[HSEsol] Pt₅GaP [P4/mmm]: lowest zone-centre optic mode frequency (negative when imaginary) = 62.71 cm^-1
[rVV10] GaGeTe [C2/m], +2.25% uniaxial strain along [100] (remark: doubtful: it relaxed to a cell whose proportions differ from the given one's by over 8%): lowest zone-centre optic mode frequency (negative when imaginary) = 37.66 cm^-1
[HSE03] TiRh₃ [Pm3̄m], [111] axis strained uniaxially by -1.5%: lowest zone-centre optic mode frequency (negative when imaginary) = 169.4 cm^-1
[PET-MAD-S 1.6 (machine-learned potential)] Ag₂InGaF₆ [C2/m], using the Ag₂AuGaF₆ cell parameters: lowest zone-centre optic mode frequency (negative when imaginary) = -34.27 cm^-1
[PET-MAD-S 1.6 (machine-learned potential)] Ba2PdH4 [I4/mmm]: lowest zone-centre optic mode frequency (negative when imaginary) = 67.94 cm^-1
[GGA-PBEsol] Ca₄BiTe₂Br [I4/mmm], under 1.5 GPa pressure: lowest zone-centre optic mode frequency (negative when imaginary) = 48.51 cm^-1
[MACE-MPA-0 (machine-learned potential)] MoRh₂ [Immm]: lowest zone-centre optic mode frequency (negative when imaginary) = 105.6 cm^-1
[r²SCAN] Ba₂SrCaS₄ [P2/m]: lowest zone-centre optic mode frequency (negative when imaginary) = 69.82 cm^-1, average κ_L at 300 K = 4.202 W/m·K, average lattice thermal conductivity of the isotopically pure crystal at 300 K = 4.222 W/m·K
[GGA-PBEsol] Ba2VS2Se2 [I4/mmm]: lowest zone-centre optic mode frequency (negative when imaginary) = 57.96 cm^-1
[GGA-PBEsol] BaAlZn₂ [Fm3̄m]: lowest zone-centre optic mode frequency (negative when imaginary) = 99.51 cm^-1
[HSE] CsIF [I4/mmm]: lowest zone-centre optic mode frequency (negative when imaginary) = 33.59 cm^-1
[GGA-PBEsol] BaSrZnTeO₆ [Cm]: lowest zone-centre optic mode frequency (negative when imaginary) = 26.11 cm^-1, average high-frequency dielectric constant = 4.716, isotropically averaged refractive index n(λ → ∞) = 2.172
[HSEsol] RuCu2Ti [F-43m]: lowest zone-centre optic mode frequency (negative when imaginary) = 170.0 cm^-1
[GGA-PBEsol] BeAg₂SiS₄ [I4̄]: lowest zone-centre optic mode frequency (negative when imaginary) = 37.33 cm^-1, average high-frequency dielectric constant = 6.831, average κ_L at 300 K = 1.541 W/m·K, in-plane (⊥ c) lattice thermal conductivity at 300 K = 1.663 W/m·K, lattice thermal conductivity parallel to c (300 K) = 1.297 W/m·K, average lattice thermal conductivity of the isotopically pure crystal at 300 K = 1.548 W/m·K
[HSE] BaPtZn₂Ga [I4mm]: lowest zone-centre optic mode frequency (negative when imaginary) = 59.45 cm^-1
[GGA-PBEsol] Ga₄SnSb₂Se [I4̄2m]: lowest zone-centre optic mode frequency (negative when imaginary) = 49.94 cm^-1, average κ_L at 300 K = 9.596 W/m·K, in-plane (⊥ c) lattice thermal conductivity at 300 K = 10.08 W/m·K, lattice thermal conductivity parallel to c (300 K) = 8.632 W/m·K, average lattice thermal conductivity of the isotopically pure crystal at 300 K = 9.745 W/m·K
[rVV10] MgGeO3 [P21/m], +2.4% biaxial strain in the (001) plane: lowest zone-centre optic mode frequency (negative when imaginary) = 84.59 cm^-1
[PBEsol+D4] Na₂MgSiSe₄ [I4̄2m]: lowest zone-centre optic mode frequency (negative when imaginary) = 84.30 cm^-1, average high-frequency dielectric constant = 5.961, isotropically averaged refractive index n(λ → ∞) = 2.442, n_e − n_o = 0.154
[PET-OMAD-S (machine-learned potential)] MgHg₂Cd₂S₅ [Imm2], using the MgHg₂Zn₂S₅ cell parameters: lowest zone-centre optic mode frequency (negative when imaginary) = -25.18 cm^-1
[r²SCAN] Gd₂AsN [P4/mmm]: lowest zone-centre optic mode frequency (negative when imaginary) = -176.2 cm^-1
[HSE] thallium arsenic selenide [R3m], under 0.5 GPa pressure: lowest zone-centre optic mode frequency (negative when imaginary) = 18.34 cm^-1
[GGA-PBEsol] chalcopyrite BeGeN₂: lowest zone-centre optic mode frequency (negative when imaginary) = 255.4 cm^-1, average κ_L at 300 K = 79.79 W/m·K, in-plane (⊥ c) lattice thermal conductivity at 300 K = 75.68 W/m·K, lattice thermal conductivity parallel to c (300 K) = 88.00 W/m·K, average lattice thermal conductivity of the isotopically pure crystal at 300 K = 98.69 W/m·K, average high-frequency dielectric constant = 5.281
[r²SCAN] hexagonal tungsten mononitride [P6̄m2], +1.5% shear deformation between [0001] and [11̄00]: lowest zone-centre optic mode frequency (negative when imaginary) = 452.3 cm^-1
[GFN1-xTB (tight binding)] elemental ruthenium, [0001] axis strained by +3%, remaining dimensions unchanged: lowest zone-centre optic mode frequency (negative when imaginary) = 124.8 cm^-1
[DFT-LDA] skippenite (Bi2Se2Te) [R-3m], -0.75% biaxial strain in the (0001) plane: lowest zone-centre optic mode frequency (negative when imaginary) = 46.17 cm^-1
[PET-OMat-S (machine-learned potential)] ZrRhCuSi₂ [I4̄m2]: lowest zone-centre optic mode frequency (negative when imaginary) = 129.0 cm^-1
[GGA-PBEsol] CaMnSn [P4/nmm] (remark: not the ground state): lowest zone-centre optic mode frequency (negative when imaginary) = 66.28 cm^-1
[GGA-PBEsol] AgAlSe2 [R-3m]: lowest zone-centre optic mode frequency (negative when imaginary) = 50.36 cm^-1
[PET-MAD-S 1.6 (machine-learned potential)] BaPt₄Cd [F4̄3m], -2% equibiaxial strain in (001): lowest zone-centre optic mode frequency (negative when imaginary) = 59.08 cm^-1
[GGA-PBEsol] MgCdHg₂Se₄ [Pm]: lowest zone-centre optic mode frequency (negative when imaginary) = 20.29 cm^-1
[r²SCAN] hexagonal cadmium(II) telluride, +2% equibiaxial strain in (112̄0): lowest zone-centre optic mode frequency (negative when imaginary) = 30.01 cm^-1
[HSE] LaSc₂NC₂ [P3̄m1], using the LaSc₂NO₂ cell parameters: lowest zone-centre optic mode frequency (negative when imaginary) = 114.0 cm^-1